With DFT-PBEsol, we obtain for Ba2CaF6 (Immm) (same cell size and shape as Ba2PbF6) (remark: without LO-TO splitting) a highest zone-center phonon frequency of 299 cm-1.